{"formula": "bixbyite indium oxide", "case": "Re replacing In (Re_In), on the In site with 6 O neighbours at a mean 2.19 Å, net spin 1 μB at charge +3 and 2 μB at charge +2", "xc": "DD-r2SCAN + one-dimensional multiphonon theory with HSE06 coupling", "remark": "from an extrapolated curve; such values missed their lab check badly, and real capture can be far faster", "direct multiphonon electron capture cross-section at 300 K, charge state +3 [cm²]": 5.9e-15}
{"formula": "Cl occupying the oxygen site in a-InGaZnO4", "case": "mean over sites", "xc": "HISS", "remark": "a learned potential made the glass; not checked against measurements; some of the neutral vacancies are shallow in r2SCAN, and may ionise in a larger cell", "Fermi level, counted upwards from the conduction band minimum, at which the ion takes two electrons and parts into a neutral O vacancy and a distant ion (charge +1) [eV]": 0.18}